DFT results

Crystal  Space group  Case  Theory  Result
alpha-Mg2C3  -  O_C center (5-fold site), 16.7% O doping  HSE06  lattice parameter along the a axis 5.535 Å; cell parameter along the b axis 6.438 Å; unit cell dimension c 3.597 Å; mean shortest interatomic distance from the doping site 1.992 Å; relative change in mean atomic volume 1.348 %
cubic Mg2Ge  -  Ca_Mg center, 1 of 16 replaced  r²SCAN  lattice parameter along the a axis 6.422 Å; average distance from the impurity site to the 4 nearest atoms 2.842 Å; relative change in mean atomic volume 2.685 %
HfZrNb2Si2  I4mm  Ge substituting for Si (next to 4 Hf, 4 Nb and 1 Zr), 1 in 10  r²SCAN  lattice parameter along the a axis 3.823 Å; unit cell dimension c 14.75 Å; average distance from the impurity site to the 9 nearest atoms 2.786 Å; relative change in mean atomic volume 0.284 %
BiAu  P6_3/mmc  -  r²SCAN  lattice parameter along the a axis 4.607 Å; unit cell dimension c 5.580 Å; D_calc 13.15 g/cm³; average nearest-neighbor distance 2.897 Å; shortest interatomic distance 2.790 Å
ZrNbNiSi2  C2/m  -  r²SCAN  lattice parameter along the a axis 9.907 Å; cell parameter along the b axis 3.686 Å; unit cell dimension c 9.298 Å; D_calc 6.603 g/cm³; average nearest-neighbor distance 2.437 Å; angle between the a and c axes of the conventional cell 117.6 °
Cd3Mg3S2Se4  P3m1  Sb_Cd center (next to 3 S and 1 Se), 1 of 12 replaced  r²SCAN  lattice parameter along the a axis 4.237 Å; unit cell dimension c 20.61 Å; average distance from the impurity site to the 4 nearest atoms 2.837 Å; relative change in mean atomic volume 1.278 %
Ga6Pt4Ca  P-6m2  -  r²SCAN  lattice parameter along the a axis 7.419 Å; unit cell dimension c 3.926 Å
SrCo2C2  I4/mmm  -  r²SCAN  lattice parameter along the a axis 3.359 Å; unit cell dimension c 10.86 Å
beta-TiAl2O5  -  C_O center (next to 3 Al and 1 Ti), 1 of 30 replaced  HSE06  lattice parameter along the a axis 3.600 Å; cell parameter along the b axis 9.370 Å; unit cell dimension c 9.723 Å; average distance from the impurity site to the 4 nearest atoms 2.141 Å; relative change in mean atomic volume 1.474 %
trirutile Ta2NiO6  -  Au_Ta center, 1 of 8 replaced  HSE06  lattice parameter along the a axis 4.712 Å; unit cell dimension c 9.120 Å; average distance from the impurity site to the 6 nearest atoms 1.987 Å; relative change in mean atomic volume -0.561 %
TlKTe2  I4/mcm  Sn_Tl center, 1 of 8 replaced  r²SCAN  lattice parameter along the a axis 8.728 Å; unit cell dimension c 7.470 Å; average distance from the impurity site to the 4 nearest atoms 2.810 Å; relative change in mean atomic volume -0.671 %
Zn6S5Se  Cm  -  r²SCAN  lattice parameter along the a axis 6.653 Å; cell parameter along the b axis 3.841 Å; unit cell dimension c 18.99 Å
Nb6FeSn  Pm-3  -  PBEsol  lattice parameter along the a axis 5.141 Å
SnPtNb14  Cmmm  Zr_Nb center (site 6 of 6), 3.57% Zr doping  r²SCAN  lattice parameter along the a axis 6.863 Å; cell parameter along the b axis 9.242 Å; unit cell dimension c 9.141 Å; average distance from the impurity site to the 14 nearest atoms 3.087 Å; relative change in mean atomic volume 0.606 %
Al20Ag11Cd  I-4m2  -  r²SCAN  lattice parameter along the a axis 8.099 Å; unit cell dimension c 16.28 Å
rhombohedral BiAlO3  R3c  V substituting for Al, 25% V  r²SCAN  lattice parameter along the a axis 5.425 Å; unit cell dimension c 13.46 Å; average distance from the impurity site to the 6 nearest atoms 2.008 Å; relative change in mean atomic volume 2.770 %
Fe5Co3B8  Pm  -  r²SCAN  lattice parameter along the a axis 6.652 Å; cell parameter along the b axis 2.949 Å; unit cell dimension c 6.723 Å
Mo13Ti13SiC25  R3  -  r²SCAN  lattice parameter along the a axis 10.93 Å; unit cell dimension c 15.82 Å
Mo2SeS3  Pm  -  HSE06+D3  lattice parameter along the a axis 5.482 Å; cell parameter along the b axis 3.167 Å; unit cell dimension c 6.573 Å; D_calc 5.558 g/cm³; average nearest-neighbor distance 2.401 Å; angle between the a and c axes of the conventional cell 106.1 °
CaMnIn4Se8  R3m  Ga substituting for In (6-fold site), 1 in 8  PBEsol  lattice parameter along the a axis 8.129 Å; unit cell dimension c 19.43 Å; average distance from the impurity site to the 6 nearest atoms 2.655 Å; relative change in mean atomic volume -1.361 %
cubic Ti2C  -  S_C center, 6.25% S doping  r²SCAN  lattice parameter along the a axis 8.673 Å; average distance from the impurity site to the 6 nearest atoms 2.301 Å; relative change in mean atomic volume 1.579 %
WTi2  P-3m1  Ta_Ti center, 1 of 36 replaced  r²SCAN  lattice parameter along the a axis 4.490 Å; unit cell dimension c 2.804 Å; average distance from the impurity site to the 14 nearest atoms 2.955 Å; relative change in mean atomic volume 0.181 %
Co2AlSi2  P-3m1  Ag substituting for Co, 1 in 12  r²SCAN  lattice parameter along the a axis 3.935 Å; unit cell dimension c 4.622 Å; average distance from the impurity site to the 11 nearest atoms 2.603 Å; relative change in mean atomic volume 3.017 %
AgPd3Ca2  R-3m  Y_Ca center, 25% Y doping  r²SCAN  lattice parameter along the a axis 5.533 Å; unit cell dimension c 13.15 Å; average distance from the impurity site to the 16 nearest atoms 3.242 Å; relative change in mean atomic volume -0.373 %